Relaxed structures from a DFT study of the etch step (*O)3Zr(OH) + HF(g) + H2O(g) → (*O)3ZrF + H2O(g) + H2O(g) (HF replacing OH, with H2O as the proton's relay; Zr in place of the reacting Si atom) on α-cristobalite SiO2(101) with 4.9 single silanols per nm²

They can include metastable forms, forms that only their symmetry keeps from distorting, and reference structures, such as a clean host or a free molecule. Many lattices were held, and may come from another functional. Learned potentials proposed many of the starting structures, and made any amorphous part.

A slab (1 F, 19 H, 65 O, 31 Si and 1 Zr atoms), relaxed in r2SCAN+rVV10 with the first 40 atoms held:
117
Lattice="12.8567 0 0 -2.0524 12.6918 0 0 0 25" pbc="T T F"
H 7.08 2.814 6
H 3.353 5.987 6
H -0.375 9.16 6
H 8.755 12.333 6
H 1.73 0.184 6.474
H 10.859 3.357 6.474
H 7.132 6.53 6.474
H 3.405 9.703 6.474
O 5.86 1.102 7.332
O 2.133 4.275 7.332
O 11.262 7.448 7.332
O 7.535 10.621 7.332
Si 6.589 2.542 7.355
Si 2.862 5.715 7.355
Si -0.866 8.888 7.355
Si 8.264 12.061 7.355
Si 2.254 0.295 7.843
O 9.267 0.518 7.774
Si 11.383 3.467 7.843
O 5.539 3.691 7.774
Si 7.656 6.64 7.843
O 1.812 6.864 7.774
Si 3.929 9.813 7.843
O 10.941 10.037 7.774
O 0 2.816 7.898
O 9.129 5.989 7.898
O 5.402 9.162 7.898
O 1.675 12.335 7.898
Si 5.232 0.017 8.345
O 2.383 1.84 8.29
Si 1.505 3.19 8.345
O 11.512 5.013 8.29
Si 10.634 6.363 8.345
O 7.785 8.186 8.29
Si 6.907 9.536 8.345
O 4.058 11.358 8.29
O 7.806 2.577 8.414
O 4.078 5.75 8.414
O 0.351 8.923 8.414
O 9.481 12.096 8.414
Si 5.374 4.895 8.84
Si 10.777 11.24 8.85
Si 9.107 1.713 8.855
O 10.404 2.679 8.863
O 6.686 5.836 8.871
Si 1.653 8.066 8.853
O 2.954 9.022 8.867
O -0.773 12.19 8.864
O 5.265 0.625 9.842
O 1.578 3.89 9.798
O 10.637 6.971 9.841
O 6.915 10.182 9.818
O 8.947 1.118 10.348
O 5.131 4.316 10.334
O 10.557 10.674 10.346
O 1.469 7.495 10.355
Si 4.506 0.421 11.249
O 0.255 2.187 11.217
O 1.655 11.698 11.22
Si 0.954 3.641 11.256
Si 10.043 6.853 11.334
O 5.637 8.401 11.255
Si 6.268 9.903 11.272
O 3.463 1.662 11.43
O 9.178 5.489 11.473
O -0.101 4.808 11.606
O 9.088 8.108 11.638
O 5.169 10.995 11.683
Si 9.547 1.382 11.835
Si 5.697 4.465 11.831
Si 2.001 7.693 11.875
Si -1.758 10.877 11.857
O 11.035 0.778 11.983
O 7.171 3.809 11.952
O -0.331 10.135 12.022
O 9.67 2.99 12.067
O 3.482 7.09 12.062
O -1.504 12.439 12.203
Si 12.566 1.125 12.313
Si 8.685 4.229 12.331
O 5.795 5.984 12.341
O 2.082 9.263 12.274
Si 1.185 10.604 12.312
O 2.13 3.704 12.382
O 11.259 6.84 12.396
Si 5.033 7.42 12.398
O 7.46 10.024 12.369
O 5.489 0.489 12.515
Si 3.363 2.699 12.666
O 4.736 3.586 12.834
Si -0.311 5.932 12.759
Si 8.787 9.209 12.796
O 8.606 0.703 12.935
O 0.985 6.898 12.855
O 10.048 10.22 12.891
Zr 5.005 12.214 13.245
O -0.117 1.787 13.797
O 1.356 11.349 13.764
O 8.595 4.535 13.948
O 5.313 8.023 13.87
H 3.38 1.014 14.128
O 3.041 1.918 14.061
H 5.103 8.967 14.086
H 0.78 1.738 14.158
H 5.826 3.203 14.235
O -0.649 5.201 14.172
O 8.561 8.518 14.243
H -0.34 4.293 14.274
H 9.393 4.837 14.399
H 7.648 8.246 14.413
O 4.912 10.634 14.518
H 1.319 10.786 14.543
H 7.332 3.522 14.655
O 6.517 3.02 14.915
F 6.742 0.688 15.042
H 6.669 1.887 14.981
H 4.903 10.741 15.473

A slab (16 H, 64 O, 31 Si and 1 Zr atoms), relaxed in r2SCAN+rVV10 with the first 40 atoms held:
112
Lattice="12.8567 0 0 -2.0524 12.6918 0 0 0 25" pbc="T T F"
H 7.08 2.814 6
H 3.353 5.987 6
H -0.375 9.16 6
H 8.755 12.333 6
H 1.73 0.184 6.474
H 10.859 3.357 6.474
H 7.132 6.53 6.474
H 3.405 9.703 6.474
O 5.86 1.102 7.332
O 2.133 4.275 7.332
O 11.262 7.448 7.332
O 7.535 10.621 7.332
Si 6.589 2.542 7.355
Si 2.862 5.715 7.355
Si -0.866 8.888 7.355
Si 8.264 12.061 7.355
Si 2.254 0.295 7.843
O 9.267 0.518 7.774
Si 11.383 3.467 7.843
O 5.539 3.691 7.774
Si 7.656 6.64 7.843
O 1.812 6.864 7.774
Si 3.929 9.813 7.843
O 10.941 10.037 7.774
O 0 2.816 7.898
O 9.129 5.989 7.898
O 5.402 9.162 7.898
O 1.675 12.335 7.898
Si 5.232 0.017 8.345
O 2.383 1.84 8.29
Si 1.505 3.19 8.345
O 11.512 5.013 8.29
Si 10.634 6.363 8.345
O 7.785 8.186 8.29
Si 6.907 9.536 8.345
O 4.058 11.358 8.29
O 7.806 2.577 8.414
O 4.078 5.75 8.414
O 0.351 8.923 8.414
O 9.481 12.096 8.414
Si 1.648 8.066 8.848
Si 10.778 11.239 8.845
Si 9.107 1.718 8.856
O 10.409 2.675 8.864
Si 5.378 4.893 8.857
O 6.682 5.845 8.864
O 2.955 9.017 8.869
O -0.772 12.19 8.866
O 1.562 3.882 9.8
O 10.645 7.02 9.821
O 6.941 10.129 9.843
O 5.241 0.6 9.856
O 1.413 7.5 10.343
O 10.546 10.667 10.335
O 8.939 1.147 10.362
O 5.188 4.325 10.36
Si 4.45 0.4 11.25
O 0.191 2.172 11.185
Si 0.901 3.624 11.24
O 5.6 8.306 11.233
O 1.623 11.662 11.229
O 9.126 5.442 11.253
Si 9.979 6.816 11.274
Si 6.263 9.783 11.261
O 3.402 1.623 11.442
O -0.163 4.788 11.572
O 9.013 8.06 11.626
O 5.127 10.877 11.606
Si 9.518 1.439 11.856
Si 5.674 4.434 11.904
Si 1.92 7.668 11.869
Si 11.053 10.878 11.853
O 10.984 0.792 12.042
O 3.395 7.044 12.022
O 9.644 3.026 12.124
O 7.168 3.85 12.088
O -0.385 10.127 12.054
O -1.556 12.438 12.201
Si 12.529 1.133 12.317
Si 8.694 4.318 12.343
O 2.027 9.233 12.297
Si 1.137 10.583 12.331
O 2.052 3.676 12.382
O 5.713 5.961 12.426
O 11.154 6.773 12.385
Si 4.934 7.37 12.389
O 7.379 9.921 12.433
O 5.456 0.446 12.514
Si 3.301 2.685 12.67
Si -0.395 5.894 12.736
O 4.655 3.552 12.804
O 0.888 6.881 12.836
Si 8.766 9.152 12.803
O 8.538 0.728 12.923
O 9.969 10.229 12.853
Zr 5.01 12.158 13.058
O -0.113 1.81 13.786
O 8.844 4.905 13.848
O 1.325 11.333 13.776
O 5.123 8.045 13.851
O 2.912 1.894 14.046
H 4.892 8.971 14.016
H 3.277 1.003 14.142
H 0.805 1.79 14.106
O -0.728 5.152 14.145
H -0.418 4.244 14.247
H 9.744 5.046 14.173
O 8.687 8.486 14.272
H 8.052 7.775 14.405
H 1.281 10.781 14.561
O 4.828 11.045 14.674
H 5.236 10.9 15.53
